First-principles data

Al2GeS in I-42d (at 2 GPa) was studied in DFT-HSE06, where its change in cell volume equals -2.707 %.

rhombohedral TcMgF$_{6}$ in R$\bar{3}$ (at 5 GPa) was studied in DFT-r2SCAN, where its change in cell volume equals -12.47 %.

tetragonal Co$_{3}$Fe$_{4}$ in I4/mmm (at 12 GPa) was studied in DFT-PBEsol, where its change in cell volume equals -4.852 %.

Within DFT-r2SCAN, rhombohedral TiSrH$_{4}$ in R$\bar{3}$m (at 2 GPa) is found to have a change in cell volume of -2.674 %.

Within DFT-r2SCAN, hexagonal Ir$_{6}$VTi in P$\bar{6}$m2 (at 20 GPa) is found to have a change in cell volume of -5.207 %.

Within r²SCAN+D3(BJ), trigonal Zr$_{3}$HfSTe$_{7}$ in P3m1 (at 3 GPa) is found to have a change in cell volume of -8.347 %.

Within DFT-r2SCAN, tetragonal Al$_{2}$Ni$_{9}$Si in P4/mmm (at 1.5 GPa) is found to have a change in cell volume of -0.687 %.

Within DFT-r2SCAN, rhombohedral TaLaMg$_{2}$O$_{6}$ in R$\bar{3}$ (at 10 GPa) is found to have a change in cell volume of -5.359 %.

hexagonal GaAu$_{2}$Zn in P6$_{3}$/mmc (at 2.5 GPa) was studied in DFT-r2SCAN, where its change in cell volume equals -2.026 %.

Sn4LiKCl10 in I422 (pressurized to 3 GPa) was studied in DFT-r2SCAN, where its change in cell volume equals -11.80 %.

Ti2Ag3 in I4/mmm (at 15 GPa) was studied in DFT-r2SCAN, where its change in cell volume equals -9.512 %.

Within DFT-r2SCAN, trigonal Zr$_{2}$Hf$_{2}$CN$_{3}$ in P3m1 (at 4.5 GPa) is found to have a change in cell volume of -1.673 %.

Ir2Ni2Cu2AlGa5 in I4mm (at 8 GPa) was studied in DFT-r2SCAN, where its change in cell volume equals -4.035 %.

Within DFT-r2SCAN, Nb5Mo3 in P4/mmm (at 10 GPa) is found to have a change in cell volume of -4.270 %.

tetragonal Cu$_{5}$MnAs in P4/mmm (at 10 GPa) was studied in DFT-r2SCAN, where its change in cell volume equals -6.774 %.

Within DFT-r2SCAN, tetragonal Sc$_{5}$PSe$_{4}$ in I4/m (at 8 GPa) is found to have a change in cell volume of -7.616 %.

Within DFT-r2SCAN, trigonal Mo$_{2}$WTaC$_{4}$ in P3m1 (at 4.5 GPa) is found to have a change in cell volume of -1.240 %.

tetragonal CuRh$_{8}$ in I4/mmm (at 8 GPa) was studied in DFT-r2SCAN, where its change in cell volume equals -2.803 %.

Within DFT-r2SCAN, HfSnO4 in P-4m2 (at 3 GPa) is found to have a change in cell volume of -1.593 %.

trigonal Ti$_{2}$HfC$_{2}$ in P3m1 (at 5 GPa) was studied in DFT-r2SCAN, where its change in cell volume equals -3.148 %.

Within DFT-r2SCAN, rhombohedral Cu$_{2}$Ni$_{2}$Co$_{3}$ in R3m (at 9 GPa) is found to have a change in cell volume of -4.084 %.

rhombohedral PtPd$_{2}$CoTe$_{6}$ in R$\bar{3}$ (at 2 GPa) was studied in DFT-r2SCAN, where its change in cell volume equals -2.554 %.

hexagonal HfScN in P$\bar{6}$m2 (at 5 GPa) was studied in DFT-r2SCAN, where its change in cell volume equals -3.354 %.

Within HSE06+D3, tetragonal ZnSn$_{2}$Mg$_{3}$O$_{6}$ in P4mm (at 6 GPa) is found to have a change in cell volume of -16.88 %.

Within DFT-PBEsol, rhombohedral PrCsS$_{2}$ in R$\bar{3}$m (at 1 GPa) is found to have a change in cell volume of -2.332 %.

rhombohedral HfSTe in R$\bar{3}$m (at 6 GPa) was studied in r²SCAN+rVV10, where its change in cell volume equals -12.02 %.

tetragonal SnPb$_{4}$S$_{3}$Se$_{2}$ in I4/mmm (at 1 GPa) was studied in DFT-r2SCAN, where its change in cell volume equals -1.744 %.

Within DFT-HSE06, trigonal K$_{2}$Fr$_{4}$ICl$_{5}$ in P$\bar{3}$m1 (at 6 GPa) is found to have a change in cell volume of -22.78 %.

tetragonal Pt$_{3}$Ru in P4/nmm (at 2.5 GPa) was studied in DFT-r2SCAN, where its change in cell volume equals -0.857 %.

Within DFT-r2SCAN, Ruddlesden–Popper V$_{2}$Sr$_{3}$O$_{7}$ in I4/mmm (at 3 GPa) is found to have a change in cell volume of -1.849 %.

rhombohedral COS in R3m (at 0.5 GPa) was studied in HSE06+D3, where its change in cell volume equals -7.858 %.

Zr6MnSn2 in P-62m (at 8 GPa) was studied in DFT-r2SCAN, where its change in cell volume equals -6.153 %.